{"formula": "tetragonal Hf2InZn (110)", "sg": "P4/mmm, tetragonal", "case": "t_film = 4.3 Å", "xc": "HSE", "WF [eV]": 3.70}
{"formula": "rhombohedral ordered In0.5Ga0.5F3", "sg": "R-3, rhombohedral", "case": "cadmium incorporated on the indium sublattice, substitution level 1/4", "xc": "GGA-PBEsol", "total spin moment per cell [Bohr magnetons]": 1, "maximum spin magnetic moment on a single atom [Bohr magnetons]": 0.165}
{"formula": "CdZnS2", "sg": "Pmn21", "case": "(110) surface, 3.4 Å film", "xc": "HSE", "electron affinity χ [eV]": 3.13}
{"formula": "monoclinic Al2CaMg2N4", "sg": "Cm, monoclinic", "xc": "HSE", "50th-percentile optical transition energy [eV]": 8.618}
{"formula": "CaCoGa4", "sg": "Pmma", "xc": "GGA-PBEsol", "enthalpy of formation [eV per atom]": -0.44}
{"formula": "tetragonal BMg3N3", "sg": "P4/mmm, tetragonal", "xc": "GGA-PBEsol", "enthalpy of formation [eV per atom]": -0.90}
{"formula": "tetragonal CMo4P", "sg": "I422, tetragonal", "xc": "r²SCAN", "atomic volume [Å^3/atom]": 13.0}
{"formula": "ScZr4In", "sg": "Cmmm", "xc": "r²SCAN", "atomic volume [Å^3/atom]": 23.0}
{"formula": "Sc4Ru3Pd", "sg": "P4/mmm", "case": "Cu substituting for Pd, 1 in 4", "xc": "HISS", "N(E) within ~0.4 eV of E_F [states/eV per atom]": 0.377}
{"formula": "monoclinic S2Sr (010)", "sg": "C2/c, monoclinic", "case": "t_film = 4.5 Å", "xc": "r²SCAN", "surface energy per unit area [J/m²]": 0.67}
{"formula": "monoclinic BaCuSe3Sn", "sg": "P2_1/m, monoclinic", "xc": "MACE-MPA-0 (machine-learned potential)", "enthalpy of formation [eV per atom]": -0.88}
{"formula": "hexagonal In2MnZr6", "sg": "P-62m, hexagonal", "case": "neutral vacancy on the indium sublattice, 27 atoms/cell", "xc": "r²SCAN", "average outward displacement of the defect's nearest neighbors [Å]": -0.057, "maximum host-atom displacement Δr_max [Å]": 0.202}
{"formula": "CsAg2Cl3", "sg": "Cmcm", "xc": "SevenNet-l3i5 (machine-learned potential)", "modulus of rigidity (Hill average) [GPa]": 4.16, "modulus of elasticity (Hill average) [GPa]": 10.73, "maximum phonon frequency at Γ (simulation cell) [1/cm]": 224.7, "Poisson's ratio (Voigt–Reuss–Hill average)": 0.288, "speed of sound (longitudinal, polycrystalline) [km/s]": 1.936, "polycrystalline shear wave velocity [km/s]": 1.056}
{"formula": "La2PdIn2", "sg": "C2/m", "xc": "PET-OMat-S (machine-learned potential)", "atomic volume [Å^3/atom]": 29.3}
{"formula": "FrLiMgTe2", "sg": "I-4m2", "case": "neutral Mg-on-Li antisite, 25-atom cell", "xc": "HSE", "calculated largest E_g near the Fermi energy [eV]": 3.063, "calculated energy gap between occupied and unoccupied states [eV]": 0.000}
{"formula": "triclinic CGe10Si5", "sg": "P1, triclinic", "xc": "r²SCAN", "cell length a [Å]": 3.867, "lattice constant b [Å]": 6.706, "c-axis lattice parameter [Å]": 12.80}